According to PET-MAD-S 1.6 (machine-learned potential), LuCuMgAs2 in No. 156 (remark: without LO-TO splitting) has an ω_max(Γ) of 309 cm^-1.
According to HSE06+D3(BJ), C16H8N2 in No. 2 (pressure: 3 GPa) has a computed electronic band gap of 1.81 eV.
At the r²SCAN level, BaMoS4 in I41/a shows a conduction-band effective mass of 1.21 m₀.
At the HSE level, rocksalt lead telluride in No. 225 (sheared by +2.4% between the [110] and [001] axes) shows a computed electronic band gap of 1.01 eV. In the lab, unstrained PbTe (Fm-3m) shows a band gap of 0.3 eV (approximate).